Calculated properties

Al2GeSe in I-42d, #122; SevenNet-0 (machine-learned potential); single-crystal elastic constant C44 20.33 GPa; Poisson's ratio (Hill) 0.340; longitudinal sound speed in the polycrystalline material 4.455 km/s; transverse acoustic velocity v_T in polycrystalline form 2.192 km/s; Debye temperature Θ_D from the average sound velocity 254.8 K
AlCu2Zr in P63/mmc, #194; MACE-MPA-0 (machine-learned potential); single-crystal elastic constant C44 60.97 GPa; Poisson's ratio (Hill) 0.294; longitudinal sound speed in the polycrystalline material 5.686 km/s; transverse acoustic velocity v_T in polycrystalline form 3.070 km/s; Debye temperature Θ_D from the average sound velocity 408.0 K
Cl6CsGaInK in R3, #146; PET-MAD-S 1.6 (machine-learned potential); single-crystal elastic constant C44 8.39 GPa; Poisson's ratio (Hill) 0.354; longitudinal sound speed in the polycrystalline material 2.850 km/s; transverse acoustic velocity v_T in polycrystalline form 1.353 km/s; Debye temperature Θ_D from the average sound velocity 146.1 K
half-Heusler PtScSn; r2SCAN; single-crystal elastic constant C44 42.09 GPa; Poisson's ratio (Hill) 0.336; longitudinal sound speed in the polycrystalline material 4.397 km/s; transverse acoustic velocity v_T in polycrystalline form 2.186 km/s; Debye temperature Θ_D from the average sound velocity 261.8 K
AgLa2Si3 in P-6m2, #187; PET-OMat-S (machine-learned potential); single-crystal elastic constant C44 49.51 GPa; Poisson's ratio (Hill) 0.287; longitudinal sound speed in the polycrystalline material 4.703 km/s; transverse acoustic velocity v_T in polycrystalline form 2.571 km/s; Debye temperature Θ_D from the average sound velocity 301.4 K
Be2Se4TeZn3 in R3m, #160; SevenNet-0 (machine-learned potential); single-crystal elastic constant C44 21.80 GPa; Poisson's ratio (Hill) 0.331; longitudinal sound speed in the polycrystalline material 4.409 km/s; transverse acoustic velocity v_T in polycrystalline form 2.216 km/s; Debye temperature Θ_D from the average sound velocity 263.2 K
Rb3LuBr6 in R-3; PET-OMat-S+D3(BJ) (machine-learned potential); single-crystal elastic constant C44 2.50 GPa; Γ-point frequency of the computational cell's topmost phonon branch 169.5 cm-1; Poisson's ratio (Hill) 0.390; longitudinal sound speed in the polycrystalline material 2.139 km/s; transverse acoustic velocity v_T in polycrystalline form 0.909 km/s; Debye temperature Θ_D from the average sound velocity 90.16 K
CLaMgTi2 in P4/mmm, #123; HSE06; single-crystal elastic constant C44 36.55 GPa; Poisson's ratio (Hill) 0.276; longitudinal sound speed in the polycrystalline material 5.904 km/s; transverse acoustic velocity v_T in polycrystalline form 3.286 km/s; Debye temperature Θ_D from the average sound velocity 404.9 K
CaN4SrTi2 in P4mm, #99; PET-OMAD-S (machine-learned potential); single-crystal elastic constant C44 59.00 GPa; Poisson's ratio (Hill) 0.316
As4CdIn2Sn in I-42m, #121; PET-OMAD-S (machine-learned potential); single-crystal elastic constant C44 34.56 GPa; Poisson's ratio (Hill) 0.294; longitudinal sound speed in the polycrystalline material 3.968 km/s; transverse acoustic velocity v_T in polycrystalline form 2.143 km/s; Debye temperature Θ_D from the average sound velocity 234.0 K
Mo4Nb2Ru in R3m, #160; SevenNet-l3i5 (machine-learned potential); single-crystal elastic constant C44 45.71 GPa; Poisson's ratio (Hill) 0.391; longitudinal sound speed in the polycrystalline material 5.499 km/s; transverse acoustic velocity v_T in polycrystalline form 2.325 km/s; Debye temperature Θ_D from the average sound velocity 309.5 K
In4PSb3 in R3m; PET-OMAD-S (machine-learned potential); single-crystal elastic constant C44 18.62 GPa; Poisson's ratio (Hill) 0.302; Vickers hardness (empirical model) 3.111 GPa; longitudinal sound speed in the polycrystalline material 3.628 km/s; transverse acoustic velocity v_T in polycrystalline form 1.931 km/s; Debye temperature Θ_D from the average sound velocity 202.0 K
BaGe3Zn in I4mm, #107; MACE-MPA-0 (machine-learned potential); single-crystal elastic constant C44 25.28 GPa; Poisson's ratio (Hill) 0.344; longitudinal sound speed in the polycrystalline material 3.583 km/s; transverse acoustic velocity v_T in polycrystalline form 1.749 km/s; Debye temperature Θ_D from the average sound velocity 204.7 K
AgCo2Sn4 in R-3m, #166; MACE-MPA-0 (machine-learned potential); single-crystal elastic constant C44 37.73 GPa; Poisson's ratio (Hill) 0.304; longitudinal sound speed in the polycrystalline material 4.030 km/s; transverse acoustic velocity v_T in polycrystalline form 2.137 km/s; Debye temperature Θ_D from the average sound velocity 261.8 K
F3Na3O3W in R3, #146; PET-MAD-S 1.6 (machine-learned potential); single-crystal elastic constant C44 29.32 GPa; Poisson's ratio (Hill) 0.272; longitudinal sound speed in the polycrystalline material 4.439 km/s; transverse acoustic velocity v_T in polycrystalline form 2.483 km/s; Debye temperature Θ_D from the average sound velocity 348.6 K
Cd4MgTe5 in I-4m2, #119; PET-OMAD-S (machine-learned potential); single-crystal elastic constant C44 17.54 GPa; Poisson's ratio (Hill) 0.356; longitudinal sound speed in the polycrystalline material 3.214 km/s; transverse acoustic velocity v_T in polycrystalline form 1.521 km/s; Debye temperature Θ_D from the average sound velocity 157.1 K